With r2SCAN, we obtain for BaGe(AsO₄)₂ in C2/m, #12 (T = 600 K) a lattice contribution to the thermal conductivity parallel to a of 1.3 W/(m·K), a lattice thermal conductivity along the b axis of 2.0 W/(m·K) and a lattice part of the thermal conductivity along c of 1.1 W/(m·K).
Calculations on bismuth scandium indium oxide (Bi₂ScInO₆) in R3, #146 (T = 300 K) with r2SCAN yield a lattice contribution to the thermal conductivity parallel to a of 3.2 W/(m·K), a lattice thermal conductivity along the b axis of 3.2 W/(m·K) and a lattice part of the thermal conductivity along c of 3.2 W/(m·K).
Calculations on lithium zinc tungsten oxide (Li₂ZnW₂O₈) in P1̄, #2 (T = 600 K) with r2SCAN yield a phonon thermal conductivity (κph) of 1.9 W/(m·K), a lattice thermal conductivity κl in the absence of isotopic disorder of 1.9 W/(m·K), a lattice contribution to the thermal conductivity with 100 nm grains of 1.8 W/(m·K), a phononic thermal diffusivity of 0.53 mm²/s, a volumetric heat capacity at constant volume of 3.62 MJ/(m³ K) and a heat-capacity-weighted anharmonic linewidth-to-frequency ratio in percent of 7.9.
With r2SCAN, we obtain for KGdP4O12 in C2/c (at 300 K) a lattice contribution to the thermal conductivity parallel to a of 1.4 W/(m·K), a lattice thermal conductivity along the b axis of 1.1 W/(m·K) and a lattice part of the thermal conductivity along c of 1.1 W/(m·K).
Calculations on yttrium(III) fluoride (YF₃) in P6₃/m, #176 (T = 600 K) with r2SCAN yield a lattice contribution to the thermal conductivity parallel to a of 2.9 W/(m·K), a lattice thermal conductivity along the b axis of 2.9 W/(m·K) and a lattice part of the thermal conductivity along c of 4.9 W/(m·K).
With r2SCAN, we obtain for BaLaZnNbO₆ in P1, #1 (T = 300 K) a phonon thermal conductivity (κph) of 2.0 W/(m·K), a lattice thermal conductivity κl in the absence of isotopic disorder of 2.0 W/(m·K), a lattice contribution to the thermal conductivity with 100 nm grains of 1.6 W/(m·K), a phononic thermal diffusivity of 0.77 mm²/s, a volumetric heat capacity at constant volume of 2.58 MJ/(m³ K) and a heat-capacity-weighted anharmonic linewidth-to-frequency ratio in percent of 5.4.
With r2SCAN, we obtain for YNbRh2Bi2 in Pmn21 (at 300 K) a lattice contribution to the thermal conductivity parallel to a of 6.4 W/(m·K), a lattice thermal conductivity along the b axis of 5.0 W/(m·K) and a lattice part of the thermal conductivity along c of 6.4 W/(m·K).
With r²SCAN+rVV10, we obtain for MnSn4Te5 in I4 (at 300 K) a lattice contribution to the thermal conductivity parallel to a of 1.1 W/(m·K), a lattice thermal conductivity along the b axis of 1.1 W/(m·K) and a lattice part of the thermal conductivity along c of 1.3 W/(m·K).